First-principles data

r2SCAN predicts that W on In's site in zinc-blende InAs (F-43m) (charge +1, 2 unpaired electrons) has a displacement of W from the lattice site of 0.01 Å.